{"compound": "tetragonal V5Te4", "space_group": "I4/m, no. 87", "method": "BEEF-vdW", "remark": "doubtful", "DOS near E_F (about ±0.4 eV) [states/eV per atom]": 0.770, "spin polarization near E_F [%]": 34.14, "maximum atom-resolved spin moment [μ_B]": 2.168}
{"compound": "rhombohedral TaVCrC2", "space_group": "R3m, no. 160", "system": "(11-20)-oriented surface, t_film = 4.5 Å", "method": "PBEsol+DMFT", "largest persistent d-electron local moment in the paramagnet [μ_B]": 0.443, "highest instantaneous on-site magnetic moment of the d electrons [μ_B]": 1.971, "quasiparticle mass enhancement factor m*/m_b": 1.233}